First-principles data

Crystal  Space group  Method  Energy of mixing from NaAlSi2O6 and LiAlSi2O6 in the C2/c structure [meV/atom]
NaLiAl2Si4O12  No. 5  GGA-PBEsol  5.565